Calculated properties

At the HSE06 hybrid DFT level, a nitrogen dangling bond with two Ga neighbours and one Al neighbour plus an added F atom, near the interface of Si3N4 grown on the polar faces of Al0.25Ga0.75N (distance from interface 2 1.1 Å, within Al0.25Ga0.75N, (000-1) N-face in contact with Si3N4) (remark: one site in one model; the site was built around H, so may be tight; a lower structure may be missing; the passivant doesn't stay bonded at the defect; the defect moves or rebonds away from this site; its depth differs with its charge; not checked against measurements) shows a binding energy of F (positive for bound) referenced to the F interstitial 6.0 Å deep in Al0.25Ga0.75N, EF at midgap of Al0.25Ga0.75N of 1.75 eV and a binding energy (positive if bound) relative to interstitial F 6.0 Å into the Al0.25Ga0.75N, Fermi level at the CBM of Al0.25Ga0.75N of 1.46 eV.